DFT results

HSE06, as a correction to r²SCAN+rVV10 predicts that the (010) surface of Cu2ZnGeS4 in Pc has an ionisation energy by HSE06 at the most stable face of 5.87 eV and an electron affinity by HSE06 of 3.82 eV.

HSE06, as a correction to r²SCAN+rVV10 predicts that the (100) facet of BaCu2SnSe4 (barium copper tin selenide) in No. 40 (remark: about 1.1 eV more on a face of like energy) has an ionisation energy by HSE06 at the most stable face of 4.17 eV and an electron affinity by HSE06 of 2.42 eV.

HSE06, as a correction to r²SCAN+rVV10 gives the (001) surface of AgHg2InTe4 in I-42m an ionisation energy by HSE06 at the most stable face of 5.11 eV and an electron affinity by HSE06 of 4.53 eV.

HSE06, as a correction to r²SCAN+rVV10 predicts that the Be2TeSe (110) surface in No. 122 has an ionisation energy by HSE06 at the most stable face of 5.93 eV and an electron affinity by HSE06 of 3.11 eV.